DFT results

[LDA] In₃AlN₃P(010) [Cm, No. 8], film thickness 10.7 Å: E_vac − E_CBM = 4.39 eV